HSE06 ΔSCF on r²SCAN+rVV10 geometries gives a surface Si atom (bonded to 3 O, and to O of the adsorbate; 1.5 Å below the adsorbate-free surface's top heavy atom) beside reacted O3 (split into CH3O (with CH3 from the slab, with no bond to the surface) and O2 (on C and Si)) on am-SiO₂ with a surface concentration of 4.1 Si-CH₃ moieties per nm² (0.69 nm⁻² coverage) (remark: its lab check passed, but had no case like this; one small patch, and a learned potential made the glass; other products may be lower) a Si 2p3/2 binding energy (referenced to the vacuum level of the adsorbate-free surface, calibrated to one measured line) of 107.99 eV and a Si 2p3/2 relative binding energy (substrate line set to zero) of -0.11 eV.